Calculated properties

Calculations on extra C atom at an interstitial site near the amorphous SiO₂/amorphous InGaZnO₄ interface (interface 2, 1.4 Å into a-InGaZnO₄, charge +2: bonded to 1 Ga + 2 O, charge 0: bonded to 2 O + 1 Zn) with HISS (remark: one site in one model; shallow levels aren't counted; includes a wider rearrangement of the stack; the defect moves or rebonds away from this site) yield a stable charge state at the VBM of amorphous InGaZnO₄ of 2 e and a stable charge state at the CBM of amorphous InGaZnO₄ of 0.00 e.